DFT results

- beta-Ag2Te in P21/c, +0.75% biaxial strain in the (001) plane: DFT-PBEsol electronic density of states near the Fermi level (within about 0.4 eV) 0.141 states/eV per atom, strain energy 0.639 meV atom⁻¹, average of the two in-plane principal stresses (tension taken as positive) 0.618 GPa